Computed values

Ru2BaB2 (I4/mmm) | GGA-PBEsol | intrinsic (phonon-limited) resistivity along the easy transport direction at room temperature: 72.76 μΩ-cm | maximum-to-minimum directional resistivity ratio: 11.61 | resistivity due to phonon scattering at 77 K, calculated with Ziman's formula: 18.06 μΩ-cm | temperature coefficient of resistivity (TCR) due to electron-phonon scattering at room temperature: 0.37 % per K | electron momentum relaxation time at room temperature (Drude model): 8.8 fs | ħω_p (PBEsol): 2.31 eV
Ta2Tl4Se11 (P-1) | HSE | computed VBM–CBM gap: 1.63 eV
LiMnSb (P4/nmm) | r²SCAN | crystal density: 4.84 g/cm³ | decomposition energy (negative if stable): -77 meV atom⁻¹ | cohesive energy: 2.97 eV/atom
Rh2ThSi2 (I4/mmm) | GGA-PBEsol | crystal density: 9.82 g/cm³ | density of states at the Fermi level: 0.55 per eV per atom
PdFeKO4 (P2/m) | r²SCAN | crystal density: 4.43 g/cm³ | cohesive energy: 4.23 eV/atom
BiPbAs (P3m1) | r2SCAN+rVV10 | heat of formation: -0.06 eV/atom
Zr5Sn3N (P63/mcm) | PBEsol, quasi-harmonic to first order | DFT-PBEsol average linear TEC in the range 300–1000 K: 9.5 10⁻⁶/K | mean linear thermal expansivity at room temperature calculated with the PBEsol functional: 8.9 10⁻⁶/K | mode-averaged Grüneisen parameter at room temperature calculated with the PBEsol functional: 1.70 | isochoric thermal pressure coefficient at room temperature calculated with the PBEsol functional: 3.41 MPa/K
mercuric fluoride (HgF2) (P-62m) | HSE | computed VBM–CBM gap: 2.73 eV